Simulation summary

- amorphous In-Ga-Zn-O (In:Ga:Zn = 2:1:1), In atom (bonded to 6 O at 2.10 to 2.60 Å), quenched sample no. 7, free of defects: DFT-r2SCAN (remark: such values missed their lab check, which had only other elements; a learned potential made the glass) ¹¹⁵In nuclear quadrupole coupling constant (C_Q) 149 MHz, electric-field-gradient (EFG) asymmetry η 0.66
- AlF₂I → AlF₂ + I (gas phase): PBE0-D3(BJ)//ωB97X-D3(BJ) (remark: not checked against measurements) D_0 3.40 eV
- one Li atom on free-standing nanoporous graphene with a H-terminated one-ring pore (6 C atoms removed, 6 rim atoms each bonded to one H), relaxed adsorption geometry: r²SCAN+rVV10 (remark: the spin state depends on the k-mesh) Hirshfeld moment on Li 0.00 μ_B, N↑ − N↓ 0 μ_B
- amorphous In-Ga-Zn-O (In:Ga:Zn = 4:1:1), Ga atom (bonded to 4 O; to 5 O without the defect; 2.79 Å from the defect) at an O vacancy (charge +2; the missing O was bonded to 2 In and 2 Ga; nearest metals Ga at 2.2 Å, In at 2.3 Å, In at 2.5 Å, Ga at 2.8 Å and Zn at 3.3 Å): LAK on r²SCAN geometries (remark: such values missed their lab check; a learned potential made the glass; includes a lasting rearrangement of the glass) ⁷¹Ga NMR quadrupolar coupling parameter C_Q 23.1 MHz
- Cl on O's site in amorphous In-Ga oxide (In:Ga = 1:2), at an O site originally bonded to Ga at 1.79 Å, Ga at 1.83 Å: DFT-HSE06 (remark: a learned potential made the glass; not checked against measurements; one site in one model) ΔE for filling V_O with ½Cl₂ (q = 0 → +1, E_F = E_CBM, negative if favorable) -0.11 eV, ΔE for filling V_O with ½Cl₂ (q = +2 → +1, E_F = E_CBM, negative if favorable) -2.55 eV
- N₂H₄ + I → NH₂NH + HI reaction with all species adsorbed on Mo(110): rev-vdW-DF2 (remark: not checked against measurements) reaction energy for separately adsorbed reactants and products 1.19 eV
- reaction Co(iPr-amd)2* → Co(CH3CH(CH3)NC(CH2)NCH(CH3)CH3)(iPr-amd)* + H* on Si-terminated CoSi2(111) precovered with 5.4 Cl per nm², 1.49 nm² cell, iPr-amd: N,N'-diisopropylacetamidinate: harmonic transition-state theory on r²SCAN+rVV10//rev-vdW-DF2 (remark: the same calculation in rev-vdW-DF2 missed its lab check on clean surfaces' barriers; includes a transfer of charge that depends on the cell, and is probably overstated; may be too fast, as any rise to the separated fragments isn't counted; may be bound too weakly, as this method favours another spin) lg(k_fwd/s⁻¹) at 200 °C -1.3, lg(k_fwd/s⁻¹) at 300 °C 1.0, lg(k_fwd/s⁻¹) at 400 °C 2.6
- amorphous In-Ga-Zn-O (In:Ga:Zn = 1:1:2), O vacancy holding one H (charge 0; as H on metal; the missing O was bonded to 1 In, 1 Ga and 2 Zn; nearest metals Zn at 1.9 Å, Ga at 2.0 Å, In at 2.1 Å, Zn at 2.3 Å and Zn at 3.4 Å): DFT-r2SCAN (remark: not checked against measurements; a learned potential made the glass; it may ionize in a larger cell; this form is never the stable one in HSE06) second-moment width √M_2 of the full In, Ga and H ESR hyperfine envelope 238.9 mT, RMS field spread σ_B of the whole In, Ga and H EPR hyperfine pattern about its center of gravity (largest single-nucleus contribution excluded) 16.6 mT, participation ratio (PR) of the spin density as a fraction of a roughly 160-atom cell 0.071
- beryllium-doped HfO₂ in the polar Pca2_1 phase, Be on 6.25% of cation sites with compensating V_O on 3.12% of O sites, zero stress, one Hf₃₀Be₂O₆₂ SQS supercell, coherent switching, oxygen moving across the cation planes, Pbcm pathway: DFT (LDA) (remark: the same calculation in r2SCAN+rVV10 missed its lab check; real films switch at far lower fields) intrinsic switching field from the maximum slope of the energy path, forward 23.4 MV/cm, intrinsic E_c from the steepest slope of the path (backward) 15.2 MV/cm
- Σ99 (557)[1-10] symmetric tilt grain boundary in fcc Ir: DFT-r2SCAN (remark: a lower structure may exist) d_min(Ir-Ir) 2.57 Å
- tetragonal (P42/nmc) ZrO2 with Al on 12.5% of the cation sites and compensating vacancies on 3.12% of the O sites, stress-free, one quasi-random Zr28Al4O62 cell: r²SCAN+rVV10 (remark: not checked against measurements; the tetragonal cell is distorted, and is tetragonal only on average) average high-frequency dielectric constant ε_∞ 4.83
- monoclinic ordered Hf₀.₅Zr₀.₅O₂ (Pc, monoclinic), oxygen-site nitrogen, polar orthorhombic phase, alternating Hf/Zr (001) layers, charge state 0, S = 1/2, O site coordinated by 2 Hf and 1 Zr (average distance 2.11 Å), approximately C1 symmetry: r²SCAN on HSE06 geometries (remark: this charge is never the stable one) integrated spin density summed over all Hf sites -0.01 electrons, integrated spin density summed over all N sites 0.82 electrons, integrated spin density summed over all O sites 0.20 electrons, integrated spin density summed over all Zr sites -0.01 electrons
- oxygen vacancy (V_O) in amorphous gallium zinc oxide with Ga:Zn = 1:2, simulation cell of 156 atoms, sample ID 4, Fermi level at the conduction band bottom, energies vs. ½O₂: HISS (remark: a learned potential made the glass; not checked against measurements) min. E_f over sites (charge state +2) 3.82 eV, min. E_f over sites (charge state 0) 3.24 eV
- monoclinic InGaZnO₄ (P2/m, monoclinic), hydrogen–vacancy complex (Hᵢ–V_{O}), Ga and Zn ordered in rows, charge +1, Cs symmetry, atom: the defect's H, with 1 Ga and 2 Zn as neighbours: DFT-r2SCAN largest eigenvalue of the on-site force-constant matrix (all other atoms held fixed) 4.95 eV/Å², on-site force constant along the intermediate principal axis (all other atoms fixed) 3.09 eV/Å², smallest eigenvalue of the on-site force-constant matrix with all other atoms held fixed 2.49 eV/Å², decrease in harmonic zero-point energy on replacing hydrogen with deuterium 52 meV
- the gas-phase reaction Ti(GeH3)Cl3 → TiCl3 + GeH3: ωB97M(2)//PBE0-D3(BJ) (remark: not checked against measurements) bond dissociation enthalpy (BDE) at 298 K 166.6 kJ/mol
- (0001)-oriented 4H-SiC with bilayer surface steps and an adlayer of H, band of the C-H stretch of CH bonded to three Si (2 modes per cell) at the reacting site before the step H* + H* → H2(g) (at two neighbouring atoms of a step's edge (C-H and C-H); with very narrow terraces), supercell cross-section 2.6 nm²: rev-vdW-DF2 (remark: not checked against measurements) I_IR per cell (E ⊥ surface) 0.0 km/mol
- hydroxylated monoclinic HfO2(001), with 7.6 bridging OH per nm², gain peak (mostly the O-H stretch of hydrogen-bonded OH bonded to two Hf; the lower in wavenumber of 2 such) in the infrared difference spectrum (after less before, reacting groups only, field normal to the surface, 20 cm-1 line width) of the step O-H* + HfCl4 → O-HfCl3* + HCl, 1.1 nm² cell: r²SCAN+rVV10 (remark: such values missed their lab check in r2SCAN+rVV10; the product may have lower forms) ω_harm 3050 cm-1
- gaseous MoCpH(CO)⁺, doublet, cation of: carbonyl(cyclopentadienyl)hydridomolybdenum: PBE0-D3(BJ)//ωB97X-D3(BJ) relative electronic energy of the quartet state (doublet = 0) 0.20 eV
- RhSi (Pnma), 0.2 at.% excess Rh: RPBE + transition-state theory with r²SCAN vibrations (remark: the same calculation in r2SCAN missed its lab check on diffusion in compounds; a lower path may exist) E_a of the formula-unit net-transport diffusivity (not tracer) at 300 °C, ∥ b 1.28 eV, log10 of the mass-transport (not tracer) diffusion coefficient of whole formula units in cm²/s at 100 °C along the b axis -21.7, log10 of the mass-transport (not tracer) diffusion coefficient of whole formula units in cm²/s at 300 °C along the b axis -15.6, log10 of the mass-transport (not tracer) diffusion coefficient of whole formula units in cm²/s at 400 °C along the b axis -14.0
- amorphous In-Ga-Zn oxide (In:Ga:Zn = 1:2:1), O atom (bonded to 1 In and 2 Ga; 2.83 Å from the defect) at an O vacancy (charge 0; the missing O was bonded to 2 Ga and 1 Zn; nearest metals Zn at 1.6 Å, Ga at 1.6 Å, Ga at 1.6 Å, Ga at 3.1 Å and Ga at 3.3 Å): DFT-r2SCAN (remark: not checked against measurements; a learned potential made the glass; with the core hole its sign may differ) initial-state oxygen 1s core-electron binding energy minus its mean value in the film without defects 0.18 eV, defect-induced initial-state shift in the O 1s binding energy of the same atom -0.01 eV
- the gas-phase reaction GaMe3 + NH3 → GaMe2(NH2) + CH4: transition-state theory on PBE0-D3(BJ) (remark: not checked against measurements; the barrier from the reactants' complex may be much higher) log10 of the pseudo-first-order rate coefficient (s⁻¹) at 200 °C under 100 Pa of the co-reactant -4.4, log10 of the pseudo-first-order rate coefficient (s⁻¹) at 300 °C under 100 Pa of the co-reactant -3.1, log10 of the pseudo-first-order rate coefficient (s⁻¹) at 400 °C under 100 Pa of the co-reactant -2.2
- oxygen vacancy (V_O) in amorphous gallium zinc oxide with Ga:Zn = 5:1, independent structural model 3 with 174 atoms: DD-PBE0 + transition-state theory with r²SCAN prefactors (remark: a learned potential made the glass; not checked against measurements; corrected for the glass's own relaxation) diffusion activation energy of the defect (charge state +2, 100–400 °C) 1.61 eV, Arrhenius pre-exponential of the diffusivity as log10(D_0 in cm²/s), q = +2, T = 100–400 °C -0.8
- bare NiSi(010), in the setting Pnma, whose b is the shortest axis, MoCl5 adsorbed on a full inhibitor layer of aniline (bound by aniline → C6H6N* + H*; 2.7 per nm²), 1.13 nm² cell, gas at 10 Pa: transition-state theory on r²SCAN+rVV10 (remark: not checked against measurements; the slab has a lower form; with estimated vibrations) common logarithm of the fraction of sites occupied by the intact molecule at equilibrium at 400 °C, disregarding reactions 0.0
- neutral Be atom interacting with a neutral Pd atom in vacuum, lowest-energy electronic solution found, vs. two non-interacting atoms: scalar-relativistic LDA (remark: not checked against measurements) pair interaction energy at an interatomic distance of 1.5 Å -1.550 eV, pair interaction energy at an interatomic distance of 1.6 Å -2.543 eV